crystal  symmetry  system  functional  remark  result
the reaction OH* → H* + O* on Al-terminated Ni2Al3(10-11)  -  -  harmonic transition-state theory on r2SCAN+rVV10//rev-vdW-DF2  the same calculation in rev-vdW-DF2 missed its lab check on barriers  lg(k_fwd/s⁻¹) at 200 °C 5.4; lg(k_fwd/s⁻¹) at 300 °C 6.7; lg(k_fwd/s⁻¹) at 400 °C 7.6; log10 of the reverse rate coefficient in s⁻¹ per surface site at 300 °C, for unit coverages of the reacting species -1.3
an N dangling bond (backed by three Ga) with Se in place of the N near the interface of SiO2 on the polar faces of Al0.25Ga0.75N  -  1.1 Å into the Al0.25Ga0.75N from interface 2, the N face, (000-1), of Al0.25Ga0.75N against SiO2  DFT-HSE06  one site in one model; the defect moves or rebonds away from this site; this method missed its lab check  Et − Ev (+2/0), Al0.25Ga0.75N 1.32 eV
rhombohedral LaAlO3  R-3c  Si_O  r2SCAN with HSE06 band edges  r2SCAN misplaces the host's 4f levels; a charge may not be stable; the host's gap may be too narrow  (2+/3+) level relative to the valence band maximum 3.29 eV; (2+/3+) level's depth below the conduction band minimum 2.03 eV; acceptor ionization energy (-/0) 4.05 eV; (-/0) level's depth below the conduction band minimum 1.27 eV
cubic Y2O3  -  (Ge_Y + N_O) complex, energetically preferred configuration in each charge state  DFT-r2SCAN  not checked against measurements  minimum principal component of the elastic dipole tensor for q = 0 (positive = expansive) -10.6 eV; median of the three elastic dipole tensor eigenvalues for the defect with charge 0 (positive when the crystal tends to expand) -9.9 eV; P1 in the 0 charge state (elastic dipole principal values ordered P1 ≥ P2 ≥ P3, positive for dilatation of the crystal) -5.6 eV
aqueous ScCl2(H2O)-OSc(OH)2(H2O) + H2O2 reaction (Sc–O cleaved, etchant O–O bond preserved, Sc2O3 cluster model)  -  3 additional explicit waters, etchant concentration 1 mol L⁻¹, via initial coordination of the entering ligand to the metal, not the lowest route located  ωB97M-V/C-PCM//B3LYP-D4  this method missed its lab check; the metal has fewer neighbors than in many solids, so may react far more easily than its film; the metal may hold too few waters; ωB97M-V's barriers on metals are below measured ones; forms with a further bridge, which can be much lower, were left out  ΔG‡ at 25 °C (maximum rise in G from the reactants or any prior minimum) 74.2 kJ mol⁻¹
uncovered (0001) face of ruthenium  -  C atom (in C14H18Ru; bonded to 3 C and Ru) of reacted Ru(EtCp)2 (rearranged), at a coverage of 0.99/nm²  RPBE ΔSCF on r2SCAN+rVV10 geometries  its lab check passed, but had no case like this; other products may be lower; a charge-transfer final state, so the main line may lie higher  C 1s binding energy (referenced to the Fermi level, calibrated to one measured line) 284.67 eV
MgZnO2  Pmc21  C on O's site, an ordered alloy, on the 2a site with 2 Mg + 2 Zn neighbours at a mean 1.98 Å  DD-RSH-CAM  -  closest carbon–oxygen distance, charge state +6 1.27 Å; magnitude of the C displacement from its lattice site for defect charge +6 2.11 Å; closest carbon–oxygen distance, charge state +4 1.26 Å; magnitude of the C displacement from its lattice site for defect charge +4 2.09 Å; closest carbon–oxygen distance, charge state +3 1.27 Å; magnitude of the C displacement from its lattice site for defect charge +3 2.25 Å
the aqueous cleavage of the Si-N bond of SiF3-N(SiH3)2 (a cluster model of silicon nitride) by H3PO4  -  6 further explicit waters, etchant at 1 mol/L, associative path  r2SCAN-D4/SMD//B3LYP-D4  this method missed its lab check  Gibbs free energy of the product complex relative to the separated reactants at 25 °C -17.4 kJ mol⁻¹
HCl-mediated Ge–O bond scission in the SiGe model cluster GeH(SiH3)2-OH in water  -  3 additional explicit water molecules, 1 M preassociated etchant, associative pathway  PBE0-D3(BJ)/SMD//B3LYP-D4  this method missed its lab check  ΔGRC relative to isolated reactants (T = 25 °C) 7.0 kJ mol⁻¹; Gibbs free energy of the first transition state (Ge-Cl bond formation and 2 H transfers) relative to the separated reactants at 25 °C 18.1 kJ mol⁻¹; ΔG(INT) vs. separated reactants (adduct, 25 °C) -9.0 kJ mol⁻¹; Gibbs free energy of the product complex relative to the separated reactants at 25 °C -10.5 kJ mol⁻¹
unsupported 6-cation-layer ZrO2 (101) slab cleaved from the tetragonal P42/nmc phase  -  Miller indices referred to a 3.6 × 3.6 × 5.2 Å cell, clean surfaces, 1 Zn substituting for Zr and 1 O vacancy per 45 Å² cell, dopants in the central layers  PBEsol on r2SCAN+rVV10 geometries  not checked against measurements; the doped film is only metastable; includes a rearrangement of a face  dissolution energy of wurtzite ZnO in the host, releasing monoclinic ZrO2 1.636 eV per Zn; size of the change in the vacuum-level discontinuity caused by doping 0.26 eV
Ta2N  P-3m1  randomly placed O atoms on N sites, 6.1 per 100 lattice sites, or 18% of the N sites  DFT-PBEsol  -  volume dilatation referred to a perfect lattice of as many sites (uncertain by no less than 0.5 percentage points) 0.0 %
the reaction Ni(CH2CHCH2)(Cp)* → Ni(CH2CHCH)(Cp)* + H* on Ni-terminated δ-Ni2Si(100) (axes b < a < c) precovered with 3.8 Cl per nm²  -  1.05 nm² cell  RPBE//rev-vdW-DF2  the barrier may be too high, as the path starts above the reactants' lowest state; the layer rearranges into a higher form than its reference, and a lower one may exist  Ea,app (from the gas-phase reactant) 0.50 eV
(Y, Al) co-substituted perovskite BaTiO3 (2 Y on Ba sites and 2 Al on Ti sites per 8 formula units)  -  one quasirandom supercell, relaxed to zero stress, Cm, pseudocubic axes chosen so that a ≤ b ≤ c  DFT (LDA)  the same calculation in r2SCAN+rVV10 missed its lab check; the cell is polar, so this may be a frozen ferroelectric's response  a-axis soft-mode frequency 79 cm-1; wavenumber of the soft transverse optical phonon polarised along b 79 cm-1; soft-mode frequency along the c axis 79 cm-1; soft-mode fraction of the ionic dielectric constant along a 0.11; fractional soft-mode contribution to ε_ion along b 0.11; relative contribution of the soft mode to the lattice dielectric constant along c 0.19
amorphous In-Ga-Zn-O (In:Ga:Zn = 1:3:2)  -  O atom (bonded to 1 Ga and 2 Zn; 3.74 Å from the defect) at an O vacancy (charge +2; the missing O was bonded to 2 Ga and 1 Zn; nearest metals Ga at 1.9 Å, Zn at 2.6 Å, Ga at 2.6 Å, Ga at 3.3 Å and Zn at 3.4 Å)  DFT-r2SCAN  not checked against measurements; a learned potential made the glass; without the cell's charged background, about 0.2 eV higher per unit of positive charge; with the core hole its sign may differ  initial-state O 1s core-level shift (CLS) from the mean O binding energy in the defect-free film -0.67 eV; initial-state chemical shift of the O 1s XPS binding energy from the same atom's defect-free value -0.29 eV
F-43m phase of SiGe with Cd-for-Ge substitution at 6.25% of the Ge positions (doping level 1.5×10²¹ cm⁻³)  -  neutral dopants arranged periodically in an ordered alloy, fixed undoped r2SCAN cell, without spin-orbit interaction  LAK on r2SCAN geometries  not checked against measurements  undoped-host L-valley offset EL − Ec 0.450 eV
4H-SiC  P63mc  Cl on C's site next to Mg on Si's site, 4H polytype, charge 0, spin 1/2, on the hexagonal site of C and the quasi-cubic site of Si, about C1 symmetry, nucleus: C with 4 Si at 1.83 to 1.90 Å, 1.83 Å from the atom with the most spin, the higher in isotropic coupling's size of 2 such  DFT-HSE06  -  ¹³C Fermi contact term a 28.0 MHz; anisotropic ¹³C HFC A_aniso (A∥ = A_iso + 2A_aniso) 2.21 MHz; Voronoi spin population of the atom 0.032 electrons; s-orbital spin population in the atom's PAW sphere 0.004 electrons; integrated p spin density inside the atomic PAW sphere 0.005 electrons
Zr-site Na in amorphous Zr41Si11N48  -  mean value over the sites sampled  DFT-r2SCAN  not checked against measurements; a learned potential made the glass  substitutional energy with respect to bulk sodium and bulk zirconium 2.55 eV
CH2OH on ethylbenzene-modified Mo(321) (1.2 ethylbenzene molecules nm⁻²)  -  1.67 nm² cell, PhEt: ethylbenzene  RPBE//rev-vdW-DF2  the same calculation in rev-vdW-DF2 missed its lab check on clean surfaces; the clean surface's cell may differ in width  E_ads − E_ads(clean surface), positive if weaker 0.15 eV
Nb-Al compound NbAl3  I4/mmm  vacancy-assisted Y migration, occupying the Al lattice site, associated with a missing Al atom  optB86b-vdW on r2SCAN geometries  not checked against measurements; activation energies built on it missed their lab check  barrier to migration parallel to the (001) plane 1.61 eV; upper bound on the migration barrier for three-dimensional diffusion 2.22 eV; energy of the highest solute–vacancy exchange transition state above the lowest-energy solute–vacancy pair 1.61 eV
α-cristobalite SiO2(101) slab with 4.9 single Si–OH groups per square nanometer of surface  -  reaction Ge-O-H* + SiH(NMe2)3 → Ge-O-SiH(NMe2)2* + HNMe2 (next cycle's ligand exchange; following O-H* + GeCl4 → O-GeCl3* + HCl and then O-GeCl3* + H2O → O-GeCl2(OH)* + HCl and then O-GeCl2(OH)* + H2O → O-GeCl(OH)2* + HCl and then O-GeCl(OH)2* + H2O → O-Ge(OH)3* + HCl; the grafted Ge is bonded to one O of the surface), cell area 1.63 nm²  r2SCAN+rVV10  -  ΔZPE (adsorbed reactants → transition state) 0.06 eV; zero-point energy correction to the transition-state energy relative to the separated reactants 0.09 eV; ZPE(adsorbed pre-reaction complex) − ZPE(separated reactants) 0.03 eV; change in zero-point energy from isolated reactants to isolated products -0.01 eV
amorphous InZnO_x (In/Zn = 1/5)  -  Zn atom (neighbours O at 1.87, 1.94, 1.95 and 2.41 Å; nearest metal Zn at 2.58 Å; 2.34 Å from the defect) at an O vacancy (charge +2; the missing O was bonded to 1 In and 3 Zn; nearest metals Zn at 2.2 Å, In at 2.3 Å, Zn at 2.3 Å, Zn at 2.5 Å and Zn at 3.3 Å)  HSE06 ΔSCF on r2SCAN geometries  not checked against measurements; a learned potential made the glass; without the cell's charged background, about 0.2 eV higher per unit of positive charge  Zn 2p binding energy relative to the average for zinc in the defect-free film 0.55 eV
bare Ni(111)  -  ordered monolayer of the amine C12H27N (R-NH2 → RNH2*, R = dodecyl), 4.81 molecules per nm², 1 per cell  r2SCAN+rVV10 on rev-vdW-DF2 geometries  not checked against measurements  energy change per molecule on reaction of the gas with the uncoated surface (negative if energy is released) -1.81 eV; work function of the bare surface 5.02 eV
an extra Fe atom in fluorosilicate glass (SiOF) with 7% F  -  charge +3, Fermi level at mid-gap, mean over cells' lowest sites  PBEsol on r2SCAN geometries  not checked against measurements; the glass is a bond-switching model  heat of solution relative to bulk Fe 8.74 eV; solution energy relative to an isolated Fe atom 3.08 eV
(0001) face of beta-Si3N4 bearing 6.0 NH2 and 6.0 NH species per square nanometre  -  C atom (in a molecule with no bond to the surface; bonded to O and 2 C; one of 2 alike) of intact adsorbed 2,2,6,6-tetramethyl-3,5-heptanedione (enol), at a coverage of 0.67/nm²  r2SCAN ΔSCF on r2SCAN+rVV10 geometries  not checked against measurements  initial-state part of the C 1s shift (relative to C bonded to O and 2 C in gaseous Hthd, a mean over 2 such atoms) 0.09 eV
HfO2  P42/nmc  Sr on Hf's site, in the growth that favours it most, with chemical potentials relative to the elements of -5.86 eV for Sr and -9.07 eV for Hf  r2SCAN with HSE06 band edges  not checked against measurements  E_form at the VBM (q = -2) 6.51 eV; defect formation enthalpy with the Fermi energy at midgap 0.15 eV
C49-TiSi2(021), Si-terminated, with one Si at 0.3 Å depth replaced by Ta  -  lattice parameters a < c < b  BEEF-vdW on rescaled rev-vdW-DF2 geometries  the same calculation in rev-vdW-DF2 missed its lab check on pure metals; the real surface would probably be partly covered by its own adatoms  substitution energy of Ta for Si relative to bulk Ta and bulk Si 1.93 eV; energy change on moving the impurity to this site from an equivalent site 5.1 Å below the surface -0.29 eV
perovskite SrTiO3 with 2 Nd for Sr and 2 Al for Ti in 8 formula units  -  one quasi-random cell, stress-free, space group Cm  r2SCAN+rVV10  not checked against measurements  effective coordination number (ECN) of strontium 10.9; maximum Sr displacement from the ideal position 0.11 Å; mean bond distance around Ti 1.947 Å; shortest Ti bond length 1.916 Å; effective coordination number (ECN) of titanium 6; maximum Ti displacement from the ideal position 0.03 Å
the aqueous equilibrium [Ni(C2H8N2)2(H2O)2]²⁺ + C2H8N2 ⇌ [Ni(C2H8N2)3]²⁺ + 2 H2O  -  ligand, in any protonation state: ethylenediamine  r2SCAN-D4/SMD//B3LYP-D4 with no outer waters  the same calculation in ωB97M-V/SMD missed its lab check; the method's mean absolute error on like measurements is 10.1 log units  log10 of the association constant at 25 °C 9.3
GaAs (gallium arsenide)  -  (O_As + Si_As) complex, charge -1, spin 1/2, about C1 symmetry, nucleus: O with 3 Ga at 1.98 to 2.04 Å, part of the defect, 3.05 Å from the atom with the most spin  DFT-HSE06  this charge is never the stable one  smallest-magnitude principal value of the ¹⁷O hyperfine tensor -115 MHz; intermediate-magnitude principal value of the ¹⁷O hyperfine tensor -115 MHz; ¹⁷O HFC principal value Aii (greatest in magnitude) -134 MHz; core contribution to the ¹⁷O Fermi contact term 2.44 MHz
antiparallel bilayer of GaSe-type AlSe on SnS2 midway between AbC AccA and AbC BaaB stacking  -  anion positions in capital letters, lowest plane first, strained to remove the lattice mismatch  optB86b-vdW  not checked against measurements  change in electrostatic potential from the bottom vacuum to the top vacuum 111.7 mV
amorphous InZnO_x (In/Zn = 1/2)  -  Zn atom (with a share of the trapped electrons; neighbours O at 1.94, 1.97 and 2.12 Å; nearest metal In at 2.64 Å; 4.17 Å from the defect) at interstitial H (charge -1; as a hydroxyl; nearest metals Zn at 2.2 Å, Zn at 2.4 Å, Zn at 2.5 Å, In at 2.7 Å and In at 2.7 Å)  HSE06 on r2SCAN geometries  such values missed their lab check; a learned potential made the glass; metals trap two of the electrons, and in HSE06 such forms are almost never as stable as charge +1; includes a lasting rearrangement of the glass  zinc-67 quadrupolar coupling C_Q 23.1 MHz; EFG asymmetry parameter η 0.39
layer-doped t-HfO2 (P42/nmc, Y cation fraction 12.5%, adjacent cation planes parallel to the polar phase's ac plane filled in succession, charge compensated by vacancies on 3.12% of the O sublattice)  -  fully relaxed Hf28Y4O62 supercell  r2SCAN+rVV10  the tetragonal cell is distorted, and is tetragonal only on average  mean qB(Y) 2.25 e; mean qB(Hf) 2.73 e; mean qB(O) -1.38 e